First-principles data

Calculations on a (104)-oriented SrCaZn surface (P4/nmm) with DFT-r2SCAN yield a γ_surf of 0.56 J/m^2.

Calculations on the (11-22) surface of DySnSbO6 (P312) with DFT-r2SCAN yield a γ_surf of 1.31 J/m^2.